compound & space group & system & method & remark & E$_{f}$ [eV] \\
\hline
AuCrS2 & R-3m & neutral H interstitial, 32-atom cell, from the pure elements & r²SCAN & doubtful: it includes the strain energy of another functional's geometry & 1.00 \\
monoclinic ordered Mg$_{0.25}$Cd$_{0.5}$Zn$_{0.25}$O & Pm & neutral missing Cd atom (V$_\text{Cd}$) (site 2 of 2), relative to the pure elements, supercell of 32 atoms & PBE & doubtful: it includes the strain energy of another functional's geometry & 4.17 \\
orthorhombic ordered Sn$_{0.5}$Ge$_{0.5}$O$_{2}$ & Cmmm & neutral Ge-on-Sn antisite defect (Ge$_\text{Sn}$), relative to the pure elements, supercell of 24 atoms & PBE & doubtful: it includes the strain energy of another functional's geometry & -0.65 \\
C15 NbCr2 & Fd-3m & neutral Nb-on-Cr antisite, 24-atom cell, Cr-rich & PBE & - & 0.79 \\
Al3V3N8 & P-6 & neutral Al-on-V antisite, 28-atom cell, from the pure elements & PET-OMAD-S (machine-learned potential) & - & 0.84 \\
cubic ordered Sn$_{0.75}$Si$_{0.25}$C & P-43m & neutral missing Si atom (V$_\text{Si}$), relative to the pure elements, supercell of 32 atoms & LDA & doubtful: it includes the strain energy of another functional's geometry & 8.44 \\
alpha-Al$_{3}$Y & - & neutral Al-on-Y antisite defect (Al$_\text{Y}$), supercell size: 24 atoms, chemical potential limit: Y-rich & PBE & doubtful: it includes the strain energy of another functional's geometry & 3.06 \\
trigonal ordered In$_{0.5}$Ga$_{0.5}$P & P3m1 & neutral missing P atom (V$_\text{P}$) (next to 3 Ga and 1 In), relative to the pure elements, supercell of 36 atoms & PBEsol & doubtful & 2.74 \\
cubic Hf$_{3}$N$_{4}$ & I-43d & neutral interstitial Cu atom (Cu$_\text{i}$), supercell size: 28 atoms, chemical potential limit: N-rich & LDA & doubtful: it includes the strain energy of another functional's geometry & 1.76 \\
Al5PSbAs3 & P1 & neutral Al vacancy (next to 2 As and 2 P), 30-atom cell, from the pure elements & PBE & doubtful: it includes the strain energy of another functional's geometry & 3.88 \\
monoclinic ordered GaAs$_{0.8}$Sb$_{0.2}$ & Cm & neutral As-on-Ga antisite defect (As$_\text{Ga}$) (site 5 of 5), relative to the pure elements, supercell of 30 atoms & PBE+D3(BJ) & - & 1.62 \\
monoclinic Al$_{2}$Ga$_{5}$As$_{7}$ & Cm & neutral missing Ga atom (V$_\text{Ga}$) (site 4 of 5), relative to the pure elements, supercell of 42 atoms & LDA & doubtful: it includes the strain energy of another functional's geometry & 3.50 \\
monoclinic ordered Mg$_{0.4}$Zn$_{0.6}$S$_{0.8}$Se$_{0.2}$ & Cm & neutral missing Mg atom (V$_\text{Mg}$) (next to 4 S), relative to the pure elements, supercell of 30 atoms & SevenNet-l3i5 (machine-learned potential) & - & 5.35 \\
infinite-layer CuCaO$_{2}$ & - & neutral missing Ca atom (V$_\text{Ca}$), relative to the pure elements, supercell of 32 atoms & PBE & - & 6.72 \\
tetragonal ordered In$_{0.25}$Ga$_{0.25}$Al$_{0.5}$N & P-42m & neutral N interstitial (N$_\text{i}$), relative to the pure elements, supercell of 64 atoms & r²SCAN & - & 3.85 \\
fcc Ir & Fm-3m & neutral N interstitial, 27-atom cell, from the pure elements & vdW-DF & doubtful: it includes the strain energy of another functional's geometry & 4.60 \\
fluorite-type CoSi$_{2}$ & - & neutral missing Si atom (V$_\text{Si}$), supercell size: 48 atoms, chemical potential limit: Si-rich & SevenNet-l3i5 (machine-learned potential) & - & 1.86 \\
rubidium lanthanum sulfide RbLaS₂ & R-3m, No. 166 & neutral La-on-Rb antisite defect (La_{Rb}), (0001) biaxial strain ε = -2%, 28-atom cell, relative to the pure elements & PBE+D4 & doubtful: it includes the strain energy of another functional's geometry & 0.34 \\
rhombohedral LuNaS$_{2}$ & R-3m & neutral S interstitial (S$_\text{i}$), relative to the pure elements, supercell of 28 atoms & PBEsol & doubtful: it includes the strain energy of another functional's geometry & 1.31 \\
orthorhombic Ta$_{3}$CN$_{2}$ & Pmm2 & neutral missing Ta atom (V$_\text{Ta}$) (site 3 of 4), relative to the pure elements, supercell of 24 atoms & SevenNet-l3i5 (machine-learned potential) & - & 4.38 \\
rhombohedral ordered In$_{0.2}$Ga$_{0.8}$N & R3m & neutral In-on-Ga antisite defect (In$_\text{Ga}$) (site 3 of 4), relative to the pure elements, supercell of 30 atoms & PBE & - & 1.27 \\
rhombohedral In$_{2}$AgLi$_{2}$ & R3m & neutral Li-on-In antisite defect (Li$_\text{In}$) (next to 4 Ag, 3 In and 7 Li), relative to the pure elements, supercell of 35 atoms & PET-OMAD-S (machine-learned potential) & - & -0.25 \\
RuGa3 & P42/mnm & neutral Ru vacancy, 32-atom cell, Ru-rich & PBE & doubtful: it includes the strain energy of another functional's geometry & 2.32 \\
hexagonal ordered TiTe$_{0.25}$S$_{0.75}$ & P-6m2 & neutral interstitial C atom (C$_\text{i}$), relative to the pure elements, supercell of 32 atoms & PBE & - & 2.52 \\
NdLaTe6 & - & neutral Nd vacancy in a sheet, 32-atom cell, from the pure elements & PET-OMat-S (machine-learned potential) & - & 5.49 \\
orthorhombic TiSi & Cmmm & neutral interstitial N atom (N$_\text{i}$), supercell size: 32 atoms, chemical potential limit: Si-rich & MACE-MPA-0 (machine-learned potential) & - & -0.74 \\
orthorhombic ordered Ga$_{0.75}$Al$_{0.25}$As & Amm2 & neutral missing Ga atom (V$_\text{Ga}$) (site 1 of 2), relative to the pure elements, supercell of 32 atoms & SevenNet-0 (machine-learned potential) & - & 2.09 \\
trigonal ordered W$_{0.5}$Mo$_{0.5}$S$_{1.5}$Se$_{0.5}$ & P3m1 & neutral S-on-Se antisite defect (S$_\text{Se}$), relative to the pure elements, supercell of 24 atoms & r²SCAN+rVV10 & doubtful: it includes the strain energy of another functional's geometry & -0.54 \\
orthorhombic ordered MoS$_{1.5}$Se$_{0.5}$ & Pmm2 & neutral Se interstitial (Se$_\text{i}$), relative to the pure elements, supercell of 24 atoms & PBE & doubtful: it includes the strain energy of another functional's geometry & 3.10 \\
tetragonal MnCuAs & - & neutral missing Mn atom (V$_\text{Mn}$), relative to the pure elements, supercell of 24 atoms & MACE-MPA-0 (machine-learned potential) & - & -0.09 \\
Au & Fm-3m & neutral C interstitial, 27-atom cell, from the pure elements & PBE & doubtful & 4.13 \\
rutile RuO$_{2}$ & - & neutral O interstitial (O$_\text{i}$), supercell size: 24 atoms, chemical potential limit: Ru-rich & PBE & doubtful: it includes the strain energy of another functional's geometry & 4.87 \\